Computed values

Formula; Space group; System; Method; Remark; Defect formation enthalpy ΔH_f [eV]
In5AlAs2Sb4; P1; neutral As-on-Sb antisite (site 4 of 4), 36-atom cell, from the pure elements; DFT-HSE06; doubtful: it includes the strain energy of another functional's geometry; -0.26
GaInBP3; Imm2, no. 44; neutral indium antisite on the gallium site, vs. pure elements, 30 atoms/cell; DFT-PBEsol; -; 0.90
Zn4WHf; F-43m, no. 216; neutral zinc antisite on the tungsten site, vs. pure elements, 24 atoms/cell; DFT-r2SCAN; -; -0.44
V2TiN; P4/nmm, no. 129; neutral nitrogen vacancy, vs. pure elements, 32 atoms/cell; r²SCAN+rVV10; -; 4.13
InRu3Ta2; P4/mmm, no. 123; neutral indium antisite on the ruthenium site (next to 6 Ru and 8 Ta), vs. pure elements, 24 atoms/cell; DFT-r2SCAN; -; 2.61
BaAgAl3; I4mm; neutral Ba vacancy, 25-atom cell, from the pure elements; WC; doubtful: it includes the strain energy of another functional's geometry; 3.43
InHg2CuSe4; Cm, no. 8; neutral indium vacancy, vs. pure elements, 32 atoms/cell; OFR2; doubtful: it includes the strain energy of another functional's geometry; 2.74
ZnPt14V; P4/mmm, no. 123; neutral oxygen interstitial defect, vs. pure elements, 32 atoms/cell; r²SCAN+D3(BJ)-ATM; -; 2.10
ordered Mg0.2Cd0.4Zn0.4O; Cm, no. 8; neutral cadmium antisite on the zinc site, vs. pure elements, 30 atoms/cell; DFT-HSE06; doubtful: it includes the strain energy of another functional's geometry; 1.23
Mg2In3GaO8; R-3m; neutral Mg-on-In antisite, 56-atom cell, from the pure elements; DFT-PBEsol; -; -0.33
ordered Hf0.5Ti3.5CN; Pmm2, no. 25; neutral carbon vacancy (site 1 of 2), vs. pure elements, 36 atoms/cell; r²SCAN+SOC; doubtful: it includes the strain energy of another functional's geometry; 2.90
CuAuRh2Mg4; R-3m, no. 166; neutral rhodium vacancy, vs. pure elements, 32 atoms/cell; r²SCAN+SOC; doubtful: it includes the strain energy of another functional's geometry; 0.86
ordered Sn0.4Ge0.6; Cm, no. 8; neutral oxygen interstitial defect, Sn-rich limit, 30-atom supercell; DFT-r2SCAN; doubtful: it includes the strain energy of another functional's geometry; -1.81
Ga6N5As; Cm; neutral O interstitial, 24-atom cell, from the pure elements; PBEsol+D3(BJ); doubtful: it includes the strain energy of another functional's geometry; -0.24
AgEuP; P63/mmc, no. 194; neutral europium vacancy, vs. pure elements, 24 atoms/cell; SevenNet-0 (machine-learned potential); -; 2.78
AlPtMg; Pnma, no. 62; neutral aluminum interstitial, vs. pure elements, 24 atoms/cell; DFT-r2SCAN; -; 1.82
NiAu4Cu3; Pmmm; neutral Cu-on-Ni antisite, 32-atom cell, from the pure elements; SevenNet-0 (machine-learned potential); -; -0.36
In3Ag4Au5; Cm, no. 8; neutral indium vacancy (next to 3 Ag, 3 Au and 6 In), vs. pure elements, 36 atoms/cell; DFT-PBEsol; doubtful: a label or description may not fit the structure that was computed; 0.71
HfRhP; P31m; neutral Rh-on-P antisite (next to 3 Hf and 6 Rh), 27-atom cell, from the pure elements; DFT-HSE06; doubtful: it includes the strain energy of another functional's geometry; 2.16
SnGe4; C2/m; neutral Ge vacancy (site 3 of 4), 30-atom cell, Sn-rich; optB88-vdW; doubtful: it includes the strain energy of another functional's geometry; 1.31
Zn5Pd4Zr; P4/mmm, no. 123; neutral palladium vacancy (next to 5 Pd, 8 Zn and 1 Zr), vs. pure elements, 40 atoms/cell; PET-MAD-S 1.6 (machine-learned potential); -; 1.39
MgScCu2Ga2; P-3m1; neutral Ga-on-Sc antisite, 36-atom cell, from the pure elements; SevenNet-l3i5 (machine-learned potential); -; 1.86
MgRhCo2C; P4/mmm; neutral C-on-Co antisite, 30-atom cell, from the pure elements; DFT-PBEsol; -; 2.79
ordered PbS0.125Se0.875; Pmmm, no. 47; neutral lead vacancy (site 2 of 4), vs. pure elements, 32 atoms/cell; DFT-r2SCAN; doubtful; 2.33